Task: estimate the r2SCAN+rVV10 result for HoDy3Li4Te8 [R-3m].
Answer: minimum lithium–tellurium bond distance d_min 3.02 Å, minimum dysprosium–tellurium bond distance d_min 3.06 Å and minimum holmium–tellurium bond distance d_min 3.06 Å

Task: estimate the r2SCAN+rVV10 result for SrSb [P-62m].
Answer: smallest antimony–antimony separation d_min 2.89 Å and minimum strontium–antimony bond distance d_min 3.35 Å

Task: estimate the r2SCAN+rVV10 result for C8H8FNO2 [P21/c].
Answer: minimum hydrogen–nitrogen bond distance d_min 1.04 Å, minimum carbon–hydrogen bond distance d_min 1.08 Å, minimum carbon–oxygen bond distance d_min 1.25 Å, minimum carbon–fluorine bond distance d_min 1.35 Å and smallest carbon–carbon separation d_min 1.38 Å

Task: estimate the r²SCAN result for GaNi6Sc12 [Im-3].
Answer: smallest nickel–nickel separation d_min 2.33 Å, minimum scandium–nickel bond distance d_min 2.45 Å and minimum scandium–gallium bond distance d_min 3.14 Å